Simulation summary

We ran DFT (PBEsol) on La3RhAl3Sn2 [P-62m] and found that its bulk modulus is 75 GPa. When Mg2Cd2Zn4Te3Se5 [Pm] is calculated with PET-OMat-S+D3(BJ) (machine-learned potential), the bulk modulus is 49 GPa. We ran SevenNet-0 (machine-learned potential) on Ru₃CuAl₂ [P3̄m1, #164] and found that its bulk modulus is 187 GPa. We ran MACE-MPA-0 (machine-learned potential) on NbTa8 [I4/mmm] and found that its bulk modulus is 196 GPa. When BaPt₄In₆ [I4̄2m, #121] is calculated with PET-MAD-S 1.6 (machine-learned potential), the bulk modulus is 93 GPa. We ran PET-OMAD-S (machine-learned potential) on Al5AsTe4 [Immm] and found that its bulk modulus is 58 GPa. We ran DFT (PBEsol) on Y₅HfN₆ [C2/m, #12] and found that its bulk modulus is 188 GPa. When CrIr2Ru3 [Amm2] is calculated with MACE-MPA-0 (machine-learned potential), the bulk modulus is 345 GPa. When RhCu₂Al₃ [P4/mmm, #123] is calculated with MACE-MPA-0 (machine-learned potential), the bulk modulus is 144 GPa. When Mg₄Sc₅Rh [P4/mmm, #123] is calculated with DFT (PBEsol), the bulk modulus is 55 GPa. We ran DFT (PBEsol) on AlHfNbO₆ [P4₂nm, #102] and found that its bulk modulus is 219 GPa. When KIrS₂ [P3̄m1, #164] is calculated with PET-MAD-S 1.6 (machine-learned potential), the bulk modulus is 69 GPa. We ran DFT (PBEsol) on Sc₅O₂ [C2/c, #15] and found that its bulk modulus is 102 GPa. We ran PET-OMAD-S+D3(BJ) (machine-learned potential) on Mg₂SnSiN₄ [I4̄2m, #121] and found that its bulk modulus is 158 GPa. We ran DFT (PBEsol) on CsMoTeO6 [P312] and found that its bulk modulus is 48 GPa. We ran MACE-MPA-0 (machine-learned potential) on Ba₃Sc₂ZrO₉ [P3̄m1, #164] and found that its bulk modulus is 122 GPa.